With vdW-DF2, we obtain for Pd substituting for Ge in chalcopyrite CdGeP2 (space group I-42d) (6.25% Pd) (remark: doubtful: the moment doesn't fit the electron count, so bands are partly filled on this k-mesh) a total spin magnetic moment of the cell of 1.567 μB and a maximum local spin moment of 0.365 μB.

Calculations on a substitutional Ca impurity at the Cu site in AuCu I (1 out of 16) with r2SCAN yield a density of states within about 0.4 eV of the Fermi energy of 0.300 states/eV per atom.

With SevenNet-l3i5+D3(BJ) (machine-learned potential), we obtain for monoclinic K₂AuBr₅ (space group C2/m, monoclinic) a max. Γ phonon freq. (computed cell) of 212.9 cm⁻¹.

Calculations on a substitutional O impurity at the N site (next to 4 Nb and 2 Zr) in orthorhombic ZrNbCN (space group Pmm2, orthorhombic) (1 out of 8) with HSE06 yield a substitution energy E_sub of -1.73 eV.